Simulation summary

GGA-PBEsol gives Ge(i) migration in fluorite CaF2 (path: the lowest for long-range travel, charge 0) (remark: not checked against measurements) a migration barrier of 0.97 eV, a migration volume (positive if pressure raises the barrier) of -1.5 Å³, a strain derivative of the migration barrier for biaxial strain in the (001) plane (tensile positive), minimum over orientations of -56 meV/%, a dE_m/dε for in-plane biaxial strain, (001) plane (ε > 0 in tension, max. over orientations) of 64 meV/%, a lowest (signed) strain coefficient of the migration energy among orientations, under uniaxial tension along [110] of -96 meV/% and a largest (most positive) strain coefficient of the migration energy among orientations, under uniaxial tension along [110] of 68 meV/%.
ωB97M-V//ωB97X-D3(BJ) predicts that the gas-phase abstraction Sc(Me-amd)3 + OH → Sc(CH3NC(CH3)NCH2)(Me-amd)2 + H2O (Me-amd: N,N'-dimethylacetamidinate) (remark: this method missed its lab check on transition metals' reaction enthalpies) has a 298 K reaction enthalpy of -132.8 kJ mol⁻¹, a ΔG of reaction at 100 °C and 1 bar of -137.0 kJ mol⁻¹, a ΔG of reaction at 200 °C and 1 bar of -138.7 kJ mol⁻¹, a ΔG of reaction at 300 °C and 1 bar of -140.6 kJ mol⁻¹ and a ΔG of reaction at 400 °C and 1 bar of -142.6 kJ mol⁻¹.
HSE06 on r2SCAN geometries predicts that an H atom (of a hydroxyl; nearest O at 0.973 and 2.11 Å; its O has Ga at 1.89 Å (which has 4 O), Ga at 1.92 Å (4 O)) at interstitial H (charge +1; as a hydroxyl; nearest metals Ga at 2.4 Å, Ga at 2.5 Å, Ga at 2.7 Å, Ga at 3.0 Å and Ga at 3.5 Å) in a-Ga2O3 (remark: such values missed their lab check, which had only other elements; a learned potential made the glass; includes a lasting rearrangement of the glass) has a nuclear quadrupole coupling constant C_Q of ²H of 0.272 MHz and a quadrupole asymmetry parameter η of 0.08.
r2SCAN ΔSCF predicts that the calcium–zirconium complex (Ca(Hf)–Zr(Hf)) in monoclinic HfO2 (charge -2, atom: Ca with 7 O at 2.20 to 2.40 Å, part of the defect) (remark: such values missed their lab check, which had only other elements) has a Ca 2p XPS chemical shift vs. Ca on the Hf site (q = -2) of 0.03 eV, an initial-state Ca 2p binding-energy shift with respect to the Ca_Hf defect with charge -2 of 0.04 eV and a core-hole screening contribution to the Ca 2p binding-energy shift with respect to substitutional Ca_Hf with charge -2 of -0.01 eV.
ωB97M-V with measured sublimation enthalpies predicts that the reaction Co(Me-amd)2(g) + 7/4 BH3(g) → Co(s) + 7/4 BH2N(C(CH3)(NCH3))(CH3)(g) + 1/4 N2(g) + CH4(g) (Me-amd: N,N'-dimethylacetamidinate) (remark: this method missed its lab check) has a Δ_rH(298 K) of -4.50 eV.
LDA gives a bilayer of GaSe-type GaInS2 (S-Ga-In-S from the bottom) on SnS2 in AbC CaaC stacking (stacking notation starts at the bottom, capitals mark anions, common in-plane lattice imposed on the layers) (remark: not checked against measurements) an energy relative to AbC AbbA stacking of 71.57 meV per unit cell, a spacing of the atomic planes bounding the van der Waals gap of 3.672 angstrom and an electrostatic potential jump from the vacuum below to the vacuum above of -379.9 mV.
r2SCAN+rVV10//rev-vdW-DF2 gives the reaction cyclo[CCCHCHCH]* → cyclo[CCCCHCH]* + H* on Si/Ti-terminated Ti5Si3(0001) (remark: not checked against measurements; run without spin, with rev-vdW-DF2's change with spin added; the program warned about an electronic state) a reaction energy E_rxn, non-interacting separate adsorbates of -1.05 eV.
rev-vdW-DF2 gives an ordered monolayer of the carboxylic acid C7H6O2 (R-COOH → RCOO* + ½ H2, R = phenyl) on (111) face of bare platinum (2-molecule cell, 4.28 molecules/nm²) an avg. no. of bonds to substrate of 2 per molecule and an average O–Pt bond length (molecule–surface) of 2.10 angstrom.
r2SCAN+rVV10 on rev-vdW-DF2 geometries predicts that an ordered monolayer of the phosphonic acid C6H7O3P (R-PO(OH)2 → RPO3H* + ½ H2, R = phenyl) on bare Mo2N(001) in its β phase (2-molecule cell, 3.69 molecules/nm²) (remark: not checked against measurements; r2SCAN+rVV10's magnetism here may be an artefact; the uncoated surface has a lower, rebuilt form; protons moved, so the layer isn't quite the equation's product) has a reaction energy per molecule relative to the uncoated surface and gas-phase molecules (negative = favorable) of -3.88 eV.
r²SCAN gives a nitrogen interstitial defect (N(i)) in sapphire (Al2O3) (spin magnetic moments of 1 and 2 μB in charge states +2 and +1, respectively) (remark: the same atoms are lower as another defect; a lower electronic state was found; from an extrapolated curve; such values missed their lab check) an E_rel (q = +2, from the q = +1 geometry) of 1.89 eV and an electron–phonon coupling strength (Huang–Rhys factor) in charge state +2, from the geometry of charge state +1 of 21.
HSE06-D3(BJ)//r2SCAN+rVV10 gives the etch step (*N)2(*NH)SiF + HF(g) + H2O(g) → (*N)2SiF2···*NH2 + H2O(g) (HF adding across the Si-N back bond (to *NH), with H2O as the proton's relay; biaxially strained by -4%) on β-Si3N4(0001) with 6.0 NH2 and 6.0 NH per nm² (1.38 nm² cell) (remark: r2SCAN+rVV10 missed its lab check on barriers; other bonds change too) an intrinsic activation barrier (referenced to the adsorbed reactants) of 1.55 eV, a relative TS energy (separated reactants = 0) of 0.21 eV, a reverse barrier from an intermediate of 0.81 eV and an overall barrier height (greatest energy of any state above any preceding one, desorption steps included) of 1.72 eV.
r²SCAN gives an O atom (bonded to 1 In and 3 Zn; 3.96 Å from the defect) at interstitial H (charge -1; as a hydroxyl; nearest metals Zn at 2.3 Å, Zn at 2.4 Å, Zn at 2.5 Å, Zn at 2.5 Å and Zn at 2.5 Å) in amorphous oxide of In and Zn in the atomic ratio 1:3 (remark: such values missed their lab check; a learned potential made the glass; it may ionize in a larger cell; metals trap two of the electrons, and in HSE06 such forms are almost never as stable as charge +1) an electric quadrupole coupling constant C_Q of the O-17 nucleus of -2.51 MHz and a quadrupole asymmetry parameter η of 0.36.
r²SCAN gives an In atom (bonded to 6 O; 3.78 Å from the defect) at an O vacancy holding one H (charge -1; as H on metal; the missing O was bonded to 1 In, 1 Ga and 2 Zn; nearest metals In at 2.0 Å, Zn at 2.0 Å, Zn at 2.1 Å, Ga at 2.2 Å and Zn at 3.4 Å) in amorphous 1:1:2 indium-gallium-zinc oxide (remark: such values missed their lab check, which had only other elements; a learned potential made the glass; metals trap two of the electrons, and in HSE06 such forms are almost never as stable as charge +1) a ¹¹⁵In NQCC (C_Q) of -164 MHz and a quadrupole asymmetry parameter η of 0.35.
ωB97M-V//ωB97X-D3(BJ) predicts that gaseous AsH(NEtMe)2 (name: bis(ethylmethylamino)arsine) (remark: not checked against measurements; the ion is at best metastable) has an electron affinity (adiabatic) of -0.55 eV and a vertical detachment energy of the anion of 1.06 eV.
r²SCAN predicts that an O atom (bonded to 1 In and 2 Ga; to 2 Ga and 1 Zn without the defect; 3.03 Å from the defect) at interstitial H (charge +1; as a hydroxyl; nearest metals Ga at 2.5 Å, Zn at 2.5 Å, Zn at 2.6 Å, In at 2.8 Å and Ga at 3.0 Å) in amorphous In-Ga-Zn oxide (In:Ga:Zn = 1:2:1) (remark: such values missed their lab check; a learned potential made the glass) has an electric quadrupole coupling constant C_Q of the O-17 nucleus of 5.93 MHz and a quadrupole asymmetry parameter η of 0.67.
TASK on r2SCAN geometries predicts that MgZnO2:Al (Pmc2₁, No. 26) with Al substituting for 3.12% of the Zn (6.6×10²⁰ cm⁻³) (periodically doped ordered alloy, neutral impurities, r2SCAN cell parameters from before doping, excluding SOC) (remark: the same calculation in HSE06 missed its lab check) has a rigid-band optical effective mass of the undoped host along the a axis at the same electron density of 0.446 m_e, a rigid-band optical effective mass of the undoped host along the b axis at the same electron density of 0.473 m_e and a m*_opt ∥ c (undoped host, rigid bands, same n) of 0.458 m_e.
LDA gives polar orthorhombic Hf0.5Zr0.5O2 (space group Pca2_1) with 6.25% of the cations replaced by Sr and 12.5% by Ta (zero external stress, one Hf13Zr13Ta4Sr2O64 SQS supercell, one domain, index 1 for the long axis and 3 for the polar axis, pointing along P relative to fluorite) (remark: not checked against measurements) a piezoelectric modulus d33 of -1.5 pm/V, a piezoelectric modulus d31 of -1.4 pm/V, a piezoelectric modulus d32 of -3.6 pm/V, a piezoelectric modulus d15 of -0.4 pm/V, a piezoelectric modulus d24 of 12.5 pm/V and an effective piezoelectric coefficient d33,f of a clamped film along c of -3.13 pm/V.
r²SCAN predicts that a Zn atom (bonded to 4 O; 3.94 Å from the defect) at an O vacancy (charge +2; the missing O was bonded to 4 Zn; nearest metals Zn at 1.9 Å, Zn at 1.9 Å, Zn at 2.1 Å, Zn at 2.3 Å and Zn at 3.4 Å) in amorphous oxide of In and Zn in the atomic ratio 1:5 (remark: such values missed their lab check; a learned potential made the glass; includes a lasting rearrangement of the glass) has a C_Q (e²qQ/h) of ⁶⁷Zn of 25.0 MHz and a quadrupole asymmetry parameter η of 0.07.
PBEsol + Kubo-Greenwood gives palladium atoms randomly occupying nickel lattice sites in NiSi (space group Pnma) (Ni-site fraction 6%, overall site fraction 3.1/100, no phonons, direction-averaged) (remark: the extrapolation to zero broadening is over 20% unsure; may be somewhat high, as the method gives the perfect crystal a resistivity too) a residual (zero-temperature) resistivity of 3.9 μΩ-cm and a specific residual resistivity of the defects ρ_0/c of 1.2 μΩ cm per % of sites.
r2SCAN + T-matrix and Boltzmann transport gives a hydrogen interstitial defect (H(i)) in AlSb (space group F-43m) (charge +1, defect conc. 1E20 cm-3, w/o free-carrier scattering) (remark: this method missed its lab check on dopants that give free carriers; the defect's scattering is probably a little low; rough, as an atom is too loosely held to be harmonic) a mode-averaged phonon-defect scattering rate at ν = 0.5 THz of 0.020 ns⁻¹, a mode-averaged phonon-defect scattering rate at ν = 1 THz of 0.47 ns⁻¹, a mode-averaged phonon-defect scattering rate at ν = 1.5 THz of 34 ns⁻¹, a mode-averaged phonon-defect scattering rate at ν = 2 THz of 39 ns⁻¹ and a mode-averaged phonon-defect scattering rate at ν = 3 THz of 16 ns⁻¹.
LC-ωPBE-D3(BJ)/SMD//B3LYP-D4 gives the aqueous oxidation of the Si-H bond of Si(SiH3)2(OH)-H (a cluster model of silicon) by H2O2 with F⁻ (3 further explicit waters, etchant at 1 mol/L, its parts already together, multistep oxidation) (remark: this method missed its lab check; the change with temperature is unreliable) a log10 of the reaction rate per bond in 1/s from the Eyring equation at 80 °C with the preassociated etchant complex at 1 M of -5.7.
r²SCAN predicts that a free-standing 1.03 nm diameter [10-10] nanowire of Pd2Al3 (space group P-3m1) (38 atoms per repeat, as Al22Pd16) (remark: this method missed its lab check on elements' work functions) has an electron work function of 4.39 eV.
r2SCAN molecular dynamics predicts that the recoil ejection of H from the surface of AlN(10-10), with one F on each top Al and one H on each top N (kick along the outward normal to the H atom, which has 1 H-N bond to the surface and lies 0.64 Å below the highest atom, 0.93 nm² cell at 0 K, one trajectory after a recoil of 5.507 eV) has a magnetisation integrated within the H's atomic spheres at t = 1.79 fs of 0.00 μ_B, a magnetisation integrated within the H's atomic spheres at t = 4.32 fs of 0.23 μ_B, a magnetisation integrated within the H's atomic spheres at t = 8.34 fs of 0.32 μ_B, a magnetisation integrated within the H's atomic spheres at t = 14.13 fs of 0.36 μ_B and a magnetisation integrated within the H's atomic spheres at t = 21.44 fs of 0.37 μ_B.
r²SCAN predicts that vacancy-mediated migration of cadmium in TiSi (space group Pnma) (substituting for Si, with an Si vacancy partner, cell setting b < c < a) (remark: not checked against measurements) has a solute–vacancy binding enthalpy at 0 K (positive when the pair is bound) of 0.13 eV.